With r2SCAN+rVV10, we obtain for the reaction GaMe3 → GaMe2* + Me* (dissociative adsorption) on bare m-HfO$_{2}$(-111) (slab area 1.31 nm² per cell) (remark: the saddle may be that of another motion) a Δμ$_{z}$ per cell at the TS relative to the surface before reaction (z along the outward normal) of 0.15 e Å.